Calculations on In1 P1 Se2 Zn2 [R3m, rhombohedral] with r2SCAN+rVV10 yield a density of 5.10 g/cm³, an energy above competing phases of 22 meV/atom and a cohesive energy of 3.14 eV/atom.
Calculations on Au1 O3 V1 [Imma, orthorhombic] with r2SCAN yield a net magnetic moment of 0.00 μB per atom.
With r2SCAN, we obtain for IrPtSi [P4/nmm] a volume of 15.0 Å³ per atom.
With r2SCAN, we obtain for B1 La2 Sn3 Th3 [P6_3/mcm, hexagonal] a bulk modulus of 63 GPa.
With r2SCAN, we obtain for B8 Mg3 Sc1 [P6/mmm, hexagonal] a volume of 9.7 Å³ per atom.
With r2SCAN+rVV10, we obtain for the (02-21) surface plane of Al3 La3 Li1 Se12 Te2 Y3 [P3, trigonal] a surface energy of 0.65 J/m².
With HSE06, we obtain for Al6 Os1 Ru1 [Cmmm, orthorhombic] a net magnetic moment of 0.00 μB per atom.
Calculations on Co6 Mn2 Si3 Ti1 [Immm, orthorhombic] with r2SCAN yield a bulk modulus of 227 GPa.